SCAN+rVV10 run on CuZnAs (P63mc, No. 186), -3% (11-20) biaxial strain finished: density of states N(E) averaged over approximately EF ± 0.2 eV = 0.065 states/eV per atom